DFT results

crystal; space group; theory; remark; onset of direct absorption at 1 per μm [eV]; calculated onset above band gap [eV]; onset of direct absorption at 10 per μm [eV]; direct absorption at 589 nm [per μm]; efficiency of an ideal solar cell 0.5 μm thick by direct absorption [%]
trigonal O₆RaSnTe; P312, #149; r2SCAN shifted to the HSE06 gap; -; 5.02; 0.67; 5.47; 0.00; 0.0
rhombohedral Dy₃Li₄S₈Sm; R-3m, #166; r2SCAN shifted to the HSE06 gap; 4f levels left out; 3.74; 0.95; 3.81; 0.00; 0.6
NaInP2O7; P21/c; r2SCAN shifted to the HSE06 gap; -; 6.79; 0.84; 7.58; 0.00; 0.0
triclinic C₈H₁₂N₈O₅; P-1, #2; r2SCAN+rVV10 shifted to the HSE06 gap; -; 4.27; 0.02; 4.31; 0.00; 0.0
rhombohedral BiCa₂GdO₆; R3, #146; r2SCAN shifted to the HSE06 gap; -; 3.80; 0.21; 4.04; 0.00; 0.2
triclinic C₄H₆O₂S₂; P-1, #2; r2SCAN+rVV10 shifted to the HSE06 gap; -; 3.78; 0.10; 3.90; 0.00; 0.3
monoclinic Co₂O₁₁Se₂V₂; P2₁/m, #11; r2SCAN+U shifted to the HSE06 gap; -; 3.09; 0.27; 3.79; 0.00; 4.2
monoclinic Cl₆In₃K₂Na; C2/m, #12; r2SCAN+rVV10 shifted to the HSE06 gap; -; 3.72; 0.32; 3.89; 0.00; 0.7
monoclinic As₂O₇RbSc; P2₁/c, #14; r2SCAN shifted to the HSE06 gap; -; 6.36; 0.52; 6.78; 0.00; 0.0
rhombohedral AgF₆Fr; R-3m, #166; r2SCAN shifted to the HSE06 gap; -; 3.83; 0.31; 3.99; 0.00; 0.2
orthorhombic CaCoO₄Sn; Imma, #74; r2SCAN+U shifted to the HSE06 gap; -; 4.23; 1.08; 5.14; 0.00; 0.3
trigonal Cl₆Fr₂Pu; P-3m1, #164; r2SCAN+rVV10 shifted to the HSE06 gap; -; 2.91; 0.05; 4.01; 0.00; 2.3
monoclinic C₁₂H₆N₄; P2₁/c, #14; r2SCAN+rVV10 shifted to the HSE06 gap; -; 4.27; 0.13; 4.28; 0.00; 0.0
monoclinic BaCrF₆Li; P2₁/c, #14; r2SCAN+U shifted to the HSE06 gap; -; 6.09; 0.18; 8.52; 0.00; 0.0
orthorhombic Ga₄NaNdS₈; Fddd, #70; r2SCAN shifted to the HSE06 gap; 4f levels left out; 3.73; 0.61; 4.37; 0.00; 0.5
RbH2I3O9; P1; r2SCAN shifted to the HSE06 gap; -; 4.85; 0.01; 4.93; 0.00; 0.0
triclinic C₁₅H₁₇AuBrN₅; P-1, #2; r2SCAN+rVV10 shifted to the HSE06 gap; -; 3.98; 0.11; 4.37; 0.00; 0.0
CsTlSnO3; C2/c; r2SCAN shifted to the HSE06 gap; -; 3.40; 0.26; 4.03; 0.00; 1.6
KBeCmF6; P21/m; r2SCAN shifted to the HSE06 gap; -; 7.64; 0.12; 9.24; 0.00; 0.0
monoclinic F₈KPbRb₂; P2/m, #10; r2SCAN shifted to the HSE06 gap; -; 4.16; 0.09; 5.32; 0.00; 0.0
rhombohedral Cs₂O₆PbSe₂; R-3m, #166; r2SCAN shifted to the HSE06 gap + SOC; -; 4.47; 0.51; 4.62; 0.00; 0.0
triclinic C₁₄H₁₄BrN; P-1, #2; r2SCAN+rVV10 shifted to the HSE06 gap; -; 4.46; 0.06; 4.77; 0.00; 0.0
monoclinic Cl₆Co₂Pb; C2/m, #12; r2SCAN+U+rVV10 shifted to the HSE06 gap; -; 4.00; 0.10; 4.31; 0.00; 0.0
monoclinic DyFeGe₂O₇; C2/m, #12; r2SCAN+U shifted to the HSE06 gap; 4f levels left out; 4.20; 0.04; 4.41; 0.00; 0.0
triclinic C₁₄H₁₀N₂O₄S; P-1, #2; r2SCAN+rVV10 shifted to the HSE06 gap; -; 3.05; 0.01; 3.13; 0.00; 4.0
CsRbHBr3; Cmcm; r2SCAN+rVV10 shifted to the HSE06 gap; -; 5.21; 0.09; 6.20; 0.00; 0.0
monoclinic MnO₉S₃; Cc, #9; r2SCAN+U shifted to the HSE06 gap; -; 3.32; 0.07; 4.30; 0.00; 0.9
orthorhombic Ba₂Ga₆O₁₁; Pnnm, #58; r2SCAN shifted to the HSE06 gap; -; 5.00; 0.46; 5.60; 0.00; 0.0
monoclinic Na₂Cu(SO₄)₂·2H₂O; P2₁/c, #14; r2SCAN shifted to the HSE06 gap; -; 4.26; 0.02; 5.22; 0.00; 0.0
inverse spinel Ga₂NiO₄; Imma, #74; r2SCAN+U shifted to the HSE06 gap; -; 3.90; 0.31; 4.73; 0.00; 0.3
AlH5; P2/m; r2SCAN+rVV10 shifted to the HSE06 gap; -; 5.47; 2.18; 6.21; 0.00; 0.0
monoclinic BeF₆KTl; P2₁/m, #11; r2SCAN shifted to the HSE06 gap; -; 5.63; 0.27; 5.85; 0.00; 0.0